With the study of a defect (r²SCAN, against HSE06's band edges, with one trapped carrier's self-interaction removed), we obtain for the Be interstitial (Be(i)) in Mg2BaO3 (Immm, no. 71) an interstitial's formation energy in mid-gap, from its element of 0.29 eV. Calculations on the Se interstitial (Se(i)) in MgCa3O4 (Cmmm, no. 65) with the study of a defect (r²SCAN, against HSE06's band edges) yield an interstitial's formation energy in mid-gap, from its element of 3.64 eV. With the study of a defect (r²SCAN, against HSE06's band edges), we obtain for the F interstitial (F(i)) in monoclinic TaLaO4 (P2_1/c, no. 14) an interstitial's formation energy in mid-gap, from its element of -1.87 eV. Calculations on interstitial Cd in Y3BiO6 (R-3) with the study of a defect (r²SCAN, against HSE06's band edges) yield an interstitial's formation energy in mid-gap, from its element of 2.80 eV. With the study of a defect (r²SCAN, against HSE06's band edges, with one trapped carrier's self-interaction removed), we obtain for the Na interstitial (Na(i)) in zeta-Nb2O5 an interstitial's formation energy in mid-gap, from its element of -2.29 eV. Calculations on the Na interstitial (Na(i)) in Bi6Ca4O13 (Amm2, no. 38) with the study of a defect (r²SCAN, against HSE06's band edges) yield an interstitial's formation energy in mid-gap, from its element of -0.98 eV.